- ZrMnCoSn in F-43m: r2SCAN+rVV10 E_f -0.14 eV atom⁻¹
- SrSnS2 in Amm2: TASK CBM effective mass 0.19 m₀
- Na2ScPSe2S2 in P2/m: DFT-HSE06 avg. NN distance at the P site (6 neighbors) 2.543 Å
- MgHgZn8Se6Te4 in C2: DFT-PBEsol average volume per atom 25.5 A^3/atom
- VOCl, two-dimensional structure, strained +2.4% along both in-plane axes: DFT-r2SCAN E_vac − E_VBM 5.91 eV
- HfMo5 in Cmmm: DFT-r2SCAN bulk modulus B 234 GPa
- HfNiGa in P-62m, +3% biaxial strain in the (0001) plane: DFT-r2SCAN a 7.020 Å, c-axis length 3.272 Å, density 10.95 g cm⁻³, average distance from each atom to its closest neighbor 2.581 Å, smallest first-neighbour distance of nickel 2.472 Å, longest Ni–X distance (X = first-shell neighbor) 2.792 Å
- Re2SSe3 in P3m1: r2SCAN+D3(BJ) average volume per atom 20.1 A^3/atom
- CaCrCoC2 in I-4m2, spins 120° spiral: DFT-PBEsol density of states within about 0.4 eV of the Fermi energy 0.702 states/eV per atom, E − E(FM start) 1.873 meV per Cr atom
- C2H5O3Re in P2_1/c, at p = 6 GPa: HSE06+D3 theoretical bandgap 4.65 eV
- TaNbCN in Cm: BLYP (remark: doubtful: it includes the strain energy of another functional's geometry) E_f -0.91 eV atom⁻¹
- Fe7Pt in I4/mmm: EAM (force field) single-crystal elastic constant C44 128.1 GPa, Poisson's ratio from the Hill-averaged bulk and shear moduli 0.311, polycrystalline longitudinal elastic wave velocity v_l 5.536 km s⁻¹, shear sound speed (polycrystalline) 2.901 km s⁻¹, θ_D from elastic constants 427.3 K
- Hf6PdGa2 in P-62m: AM05 average volume per atom 19.2 A^3/atom
- Ba2Au3Pb4As in P-4m2: DFT-PBEsol bulk modulus B 54 GPa
- alpha-Ta2C, (11-20)-plane biaxial strain: +1.5%: vdW-DF-C09 (remark: doubtful) mean Fermi velocity ⟨v_F⟩ 3.861 10⁵ m/s
- MgV3N in Pm-3m, on the lattice of MgTi3N: DFT-PBEsol theoretical bandgap 0.00 eV